Zn_W substitutional defect in amorphous WSi2, average over sites
functional: RPBE on r2SCAN geometries
remark: not checked against measurements; a learned potential made the glass; some hops differ from the host atom's; only 2 sites gave a value; sites were chosen for an easy hop of the host's atom
solute–vacancy binding energy for an adjacent W vacancy (positive = attraction): 0.16 eV
ΔE_a vs W self-diffusion, vacancy hop (barrier difference − binding): -1.48 eV

Si_W substitutional defect in amorphous W64B20N16, average over sites
functional: RPBE on r2SCAN geometries
remark: not checked against measurements; a learned potential made the glass; some hops differ from the host atom's; sites were chosen for an easy hop of the host's atom
solute–vacancy binding energy for an adjacent W vacancy (positive = attraction): -0.08 eV
ΔE_a vs W self-diffusion, vacancy hop (barrier difference − binding): -0.39 eV

Pt_W substitutional defect in amorphous Ru46W28N26, average over sites
functional: PBEsol on r2SCAN geometries
remark: not checked against measurements; a learned potential made the glass; only 2 sites gave a value; sites were chosen for an easy hop of the host's atom
solute–vacancy binding energy for an adjacent W vacancy (positive = attraction): -0.04 eV
E_m (hop into adjacent W vacancy): 1.21 eV
ΔE_a vs W self-diffusion, vacancy hop (barrier difference − binding): -0.05 eV

Na on W's site in amorphous W39Si23N38, mean over sites
functional: PBEsol on r2SCAN geometries
remark: not checked against measurements; a learned potential made the glass; some hops differ from the host atom's; only 2 sites gave a value; sites were chosen for an easy hop of the host's atom
solute–vacancy binding energy for an adjacent W vacancy (positive = attraction): -0.33 eV
ΔE_a vs W self-diffusion, vacancy hop (barrier difference − binding): -0.91 eV

Sb_W substitutional defect in amorphous Ta40W35Si25, average over sites
functional: r²SCAN
remark: not checked against measurements; a learned potential made the glass; only 1 site gave a value; sites were chosen for an easy hop of the host's atom
solute–vacancy binding energy for an adjacent W vacancy (positive = attraction): 0.30 eV